## Li2ZrO3 (space group C2/c)
r²SCAN+rVV10 results
E_form: -2.97 eV/atom

## BiInO4 (space group #13)
r²SCAN+rVV10 results
E_form: -1.37 eV/atom